Computed values

Within r2SCAN with HSE06 band edges, an interstitial Cu atom in tausonite (strontium titanate) (remark: a lower state may be missing; less sure for a partly filled d or f shell; the host's gap is unsure) is found to have a transition level above valence band (+3/+2) of 1.24 eV, a transition level below conduction band (+3/+2) of 2.09 eV, a transition level above valence band (+2/+1) of 2.27 eV and a transition level below conduction band (+2/+1) of 1.06 eV.